Calculated properties

We ran HSE06 on r2SCAN geometries on a Zn atom (bonded to 4 O; 3.34 Å from the defect) at an O vacancy holding one H (charge -1; as H on metal; the missing O was bonded to 1 In, 1 Ga and 1 Zn; nearest metals Zn at 1.8 Å, In at 2.4 Å, Ga at 2.8 Å, In at 2.9 Å and Zn at 3.0 Å) in a-InGaZnO4 at a low density of 5.53 g/cm³ (remark: such values missed their lab check; a learned potential made the glass; metals trap two of the electrons, and in HSE06 such forms are almost never as stable as charge +1; includes a lasting rearrangement of the glass) and found that its ⁶⁷Zn NMR quadrupolar coupling parameter C_Q is 27.9 MHz.